Calculated properties

| crystal | symmetry | system | method | remark | result |
|---|---|---|---|---|---|
| hydroxylated α-cristobalite SiO2(101) with 4.9 single silanols per nm² | - | reaction OH* + CF3COOH → O2CCF3* + H2O (surface group's replacement), 1.63 nm² supercell | ωB97M-V//r2SCAN+rVV10 with a CCSD(T) cluster correction | not checked against measurements; a higher saddle may lie on the way; the saddle covers only a later part of the step; the saddle covers only part of the step | ΔE‡_rev (adsorbed products) 0.70 eV |
| Cl_O in a-InGaZnO4 | - | O site, pre-substitution d(O–Ga) = 1.93 Å, d(O–Zn) = 1.95 Å, d(O–Ga) = 1.97 Å | HISS | a learned potential made the glass; not checked against measurements; one site in one model | Fermi level, counted upwards from the conduction band minimum, at which the ion takes two electrons and parts into a neutral O vacancy and a distant ion (charge +1) 0.51 eV |
| OsAl | Pm-3m | Ni diffusion via vacancies, occupying the Al lattice site, associated with a missing Al atom | r2SCAN meta-GGA | in the lowest pair an atom of Os has filled the Al vacancy and left its own site empty | Bader charge on Ni in the most stable configuration 0.11 e; μ(Ni) in the lowest-energy state 0 Bohr magnetons; ground-state relaxation volume -4.1 Å^3; shortest Ni–Os interatomic distance in the most stable configuration 2.52 Å; shortest Ni–Al interatomic distance in the most stable configuration 2.90 Å |
| ligand redistribution RhHCl2(g) + SiH4(g) → RhH2Cl(g) + SiH3Cl(g) | - | - | ωB97X-D3(BJ) | - | entropy of reaction at 298 K and 1 bar -0.2 J/(mol K); zero-point energy correction to the reaction enthalpy 5.6 kJ/mol |
| Si0.5Ge0.5(100)-(2×1) with one F per dimer atom | - | etch step (*Ge)(*GeF)(*Si)SiF + F(g) → (*GeF)(*Si)SiF2 + *Ge• (F• breaking the Si-Ge back bond, from the Si side), starting geometry around one Si atom: bonds of 1.59 Å (Si-F), 2.36 Å (Si-Si), 2.39 and 2.47 Å (Si-Ge), in a cell of 1.22 nm² | r2SCAN+rVV10 | its electronic state is in doubt; one random arrangement of the alloy | zero-point energy correction to the reaction energy, from separated reactants to product 0.06 eV |
| a single H adatom on monolayer h-BN | - | - | r2SCAN+rVV10 | not checked against measurements | E_ads (vs. isolated atom, negative = bound) -0.070 eV |
| theta-Al2O3 | - | Si replacing Al adjacent to Si replacing Al, charge -1, spin 1/2, on the Al site with 4 O at a mean 1.77 Å and the Al site with 6 O at a mean 1.93 Å, about Cs symmetry, nucleus: Al with 6 O at 1.82 to 2.05 Å, 4.78 Å from the atom with the most spin | DD-PBE0 on HSE06 geometries | this charge is never the stable one; the isotropic part lacks core polarization | ²⁷Al isotropic hyperfine coupling constant 33.0 MHz; axial part b of the aluminum-27 hyperfine interaction (A∥ = A_iso + 2b) 1.76 MHz |
| 4H-SiC | P63mc | interstitial O adjacent to Mg replacing Si, 4H polytype, charge -1, spin 1/2, on the quasi-cubic site of Si, about Cs symmetry, nucleus: C with 1 O at 1.35 Å, 2 Si at 1.81 Å and 1 Mg at 2.34 Å, with the most spin | r2SCAN on HSE06 geometries | in a test radical the isotropic part was over 25% off the all-electron value | isotropic ¹³C hyperfine coupling constant 125 MHz; ¹³C anisotropic hyperfine parameter b (A∥ = a + 2b) 67.6 MHz |
| pristine (010) facet of β-phase Ga2O3 | - | intact adsorbed MoF6, surface coverage 0.73 nm⁻² | r2SCAN on r2SCAN+rVV10 geometries | the surface is metastable, as it has a lower form; partly dissociated, with a bond stretched by over 18%; at best metastable, as a reacted form is lower; a bond of the surface opens | ΔVL on adsorption with respect to the adsorbate-free substrate 0.70 eV |
| Ti on Al's site near the interface of amorphous Al2O3 on amorphous InGa3Zn2O8 | - | 0.0 Å into the amorphous InGa3Zn2O8 from interface 1, at a site bonded to 5 O, Fermi level at the VBM of amorphous InGa3Zn2O8, against hcp Ti and fcc Al | r2SCAN meta-GGA | one site in one model; not checked against measurements | formation energy of the defect with charge q = +1 -2.10 eV |
| wurtzite GaN | P63mc | Mn on Ga's site next to Si on Ga's site, in its lowest form at each charge | r2SCAN meta-GGA | not checked against measurements | trap level Et − Ev (0/+) 1.05 eV; dε(+1/0)/dP, referenced to the VBM 12 meV/GPa; d[EC − ε(+1/0)]/dP 24 meV/GPa |
| TiN(111), with a full layer of NH in the places of the next N | - | intact adsorbed NH2, coverage 1.08 per nm² | r2SCAN on r2SCAN+rVV10 geometries | an idealized termination; at best metastable, as a reacted form is lower; a bond of the surface opens | work function after adsorption 2.31 eV |
| Si | Fd-3m | S substituting for Si at an undissociated screw dislocation, Burgers vector 1/2⟨110⟩, line along ⟨110⟩, core structure: glide set, reconstructed with a double period, one defect per 15.4 Å of line | r2SCAN meta-GGA | this method missed its lab check; the clean core has a lower form, which was corrected for | binding energy to the dislocation (positive = attractive) for a mid-gap Fermi level, charge state 0 at the core and +1 in the bulk 1.36 eV; segregation energy to the dislocation for charge state +1, sign chosen so that positive means attraction 1.22 eV; segregation energy to the dislocation for charge state 0, sign chosen so that positive means attraction 1.56 eV |
| Co at the Mo(110)/TaN(0001) coincidence interface with N-terminated WC-type TaN | - | solute coverage 1 atom per 1.05 nm², 15:14 coincidence cell, 0.4° rotation, TaN strained 1.4% and -0.7% | DFT (PBEsol) | the same calculation in r2SCAN missed its lab check; an idealized interface, with no sites tried inside the TaN; the fracture surfaces are metastable | Rice-Wang change in work of separation per solute atom, solute on the TaN fracture surface (negative if embrittling) -0.42 eV |
| the reaction Co(CH2CHCH2)(CO)3* + H* → Co(CO)3* + CH3CHCH2* on Co/Si-terminated CoSi(100) precovered with 15.4 H per nm² | - | 1.56 nm² cell | optB88-vdW//rev-vdW-DF2 | the same calculation in rev-vdW-DF2 missed its lab check on clean surfaces' barriers; the clean surface's value is doubtful; the barrier may be too low, as DFT didn't follow the whole path; only an estimate, as no saddle converged; the clean surface's cell may differ in width; further bonds break past the saddle; it binds differently on the clean surface | change in transition-state energy from the clean surface, with both energies relative to the gas 1.46 eV |
| clean (001)-oriented monoclinic HfO2 surface | - | Ge atom (in GeH3; bonded to 3 H, and to O of the surface) of reacted GeH4 (split into GeH3 (on O) and H (on Hf)), surface coverage 0.95 nm⁻² | r2SCAN ΔSCF on r2SCAN+rVV10 geometries | its lab check passed, but had no case like this; the surface is metastable, as it has a lower form; a 3p hole stands in for the 3d one; other products may be lower | Ge 3d5/2 BE (vs. E_vac of the adsorbate-free surface, one-point calibration to experiment) 36.62 eV |